We ran r2SCAN+rVV10 on S diffusion along the coherent interface of Cu(111) with two sheets of h-BN (matched at 1:1 surface cells, rotated by 0°, BN strained by 0.7% and 0.7%) (remark: the same calculation in r2SCAN missed its lab check; an idealized interface) and found that its E(substitutional S) − E(most stable S state there) is 0.00 eV, its ΔE(S_Cu–V_Cu) vs. the lowest-energy S configuration there is 0.56 eV and its energy difference between the S interstitial or interstitialcy and the most stable state of S there is 1.04 eV.

We ran RPBE on S diffusion along the coincidence interface of Ru(0001) with N-terminated TiN(111) (matched at 16:13 surface cells, rotated by 13.9°, TiN strained by 0.3% and 0.3%) (remark: the same calculation in r2SCAN missed its lab check; an idealized interface) and found that its E(substitutional S) − E(most stable S state there) is 0.00 eV and its ΔE(S_Ru–V_Ru) vs. the lowest-energy S configuration there is 0.47 eV.